Ti2Al (Cmcm); HSE06 hybrid DFT; formation energy -0.3 eV atom⁻¹
rhombohedral Ru₃WGe₄ (R3); r²SCAN+D3(BJ); formation energy -0.2 eV atom⁻¹